First-principles data

At the MACE-MPA-0 (machine-learned potential) level, CoNiGeSi in P21/m, monoclinic (+2.25% [001] uniaxial strain, lateral dimensions fixed) shows an energy relative to the unstrained cell of 4.270 meV/atom and a uniaxial stress, positive in tension of 4.796 GPa. According to DFT-r2SCAN, TaMoSn2S8 in Pmm2 has a density of states within about 0.4 eV of the Fermi level of 0.325 states/eV per atom. According to SCAN, TiSiC2 in P63mc, hexagonal has a mean electron mass of 0.68 m_e. According to DFT-PBE, BaSrTi2O6 in Amm2 (+2.4% shear strain between [010] and [001]) has a mean electron mass of 0.74 m_e. At the GFN1-xTB (tight binding) level, In4SbAs3 in P-43m, cubic (+1% equibiaxial strain in (001)) shows an energy relative to the unstrained cell of 0.588 meV/atom and a mean in-plane stress, positive in tension of 0.325 GPa. According to DFT-PBEsol, magnesium zinc oxide (Mg3ZnO4) in R-3m, rhombohedral has a volume of 9 Å³/atom. According to DFT-r2SCAN, CdZn3SeTe3 in P3m1, trigonal (at a pressure of 3 GPa) has a hole mass (harmonic mean over directions) of 0.318 m_e. According to MACE-MPA-0 (machine-learned potential), yttrium scandium titanium oxide (YScTi2O6) in P21/c, monoclinic has an energy of formation of -3.2 eV/atom. According to DFT-PBEsol, AgCuO in Cmcm (-1.5% biaxial strain in the (100) plane) has a hole mass (harmonic mean over directions) of 0.930 m_e, an energy relative to the unstrained cell of 2.106 meV/atom and a mean in-plane stress, positive in tension of -1.611 GPa. According to DFT-PBEsol, RuTa2NbO8 in Cmmm has a volume of 11 Å³/atom. According to DFT-PBE, cobalt lead sulfide (CoPb3S4) in Cmmm, orthorhombic (remark: not the ground state) has a calculated band gap of 0.0 eV. At the MACE-MPA-0 (machine-learned potential) level, CaMnAsBi in I4/mmm, tetragonal (+1.5% equibiaxial strain in (001)) shows an energy relative to the unstrained cell of 2.987 meV/atom and a mean in-plane stress, positive in tension of 1.237 GPa. At the PBE+D3(BJ) level, Hf2TaS5Se in Cm, monoclinic ((001) in-plane biaxial strain of +3%, no out-of-plane cell relaxation) shows a density of states within about 0.2 eV of the Fermi level of 0.327 states/eV per atom, an energy relative to the unstrained cell of 12.09 meV/atom and a mean in-plane stress, positive in tension of 2.928 GPa. According to DFT-PBE, TiNbAl2 intermetallic in Pmmm, orthorhombic has a density of states within about 0.2 eV of the Fermi level of 0.671 states/eV per atom and a mean Fermi velocity of 3.829 10⁵ m/s. According to PBE+D3(BJ), As2AlB3N6 in P3m1, trigonal (at a pressure of 8 GPa) has a volume of 10 Å³/atom. At the HSE06@PBE level, RuO4 in C2/c shows a calculated band gap of 3.7 eV. According to PBE+D3, AuGaSeTe in P-6m2, hexagonal has an energy of formation of 0.0 eV/atom. According to DFT-PBEsol, tungsten triselenide in Pm-3m, cubic has a density of states within about 0.2 eV of the Fermi level of 0.698 states/eV per atom and a mean Fermi velocity of 6.020 10⁵ m/s. According to DFT-PBE, indium gallium germanide (In10GaGe) in C2, monoclinic has a density of 6.803 g/cm³, a mean distance to the nearest neighbour of 3.254 Å, a lattice constant a of 11.41 Å, a lattice constant b of 5.676 Å, a lattice constant c of 10.19 Å and a β of the conventional cell of 107.2 °. According to DFT-PBEsol, Cu3TaSe3S in R3m has a calculated band gap of 1.6 eV. According to rev-vdW-DF2, tantalum niobium oxide (TaNbO4) in Pmmm, orthorhombic (+1% [010] uniaxial strain, lateral dimensions fixed) has a density of states within about 0.4 eV of the Fermi level of 0.414 states/eV per atom. According to MACE-MPA-0+D3(BJ) (machine-learned potential), calcium aluminum titanium oxide (CaAl2TiO6) in R32, rhombohedral has a volume of 10 Å³/atom. According to rSCAN, a sheet of ScFeCl6 (-1% biaxial strain in its plane) has a largest spin moment on one atom of 3.950 μB. At the non-SCC DFTB+LJ (tight binding) level, a nanosheet of molybdenum disulphide (uniaxial strain of +3% parallel to the shortest primitive vector, no Poisson relaxation) shows an energy relative to the unstrained cell of 13.47 meV/atom and a uniaxial stress, positive in tension of 4.537 N/m. According to PET-OMAD-S (machine-learned potential), a nanosheet of PtZrSSe3 (isotropic in-plane strain of -1.5%) has an energy relative to the unstrained cell of 3.963 meV/atom and a mean in-plane stress, positive in tension of -1.190 N/m. At the DFT-PBE level, NaLiSb2F12 in R-3m, rhombohedral ((10-10) in-plane biaxial strain of +1.6%, no out-of-plane cell relaxation) shows a mean electron mass of 0.98 m_e. According to DFT-PBEsol, YCuOS in Pmm2, orthorhombic (at a pressure of 5 GPa) has a volume of 16 Å³/atom. At the DFT-PBEsol level, CuPt-ordered In2PAs in R3m shows a bulk modulus of 59 GPa. According to PBE+D3(BJ), tungsten molybdenum sulfide (WMoS4) in P-6m2, hexagonal (-1.5% equibiaxial strain in (0001)) has an energy relative to the unstrained cell of 7.670 meV/atom and a mean in-plane stress, positive in tension of -4.657 GPa. At the HSEsol level, Cr4OSe3Cl4 in Pmm2 shows a net moment of 1.0 μB/atom. According to PBE+SOC, B2NSb in P3m1, trigonal has a density of states at the Fermi level of 0.229 states/eV per atom. According to revTPSS, Hf5B4N in R-3m has a density of states within about 0.2 eV of the Fermi level of 0.381 states/eV per atom.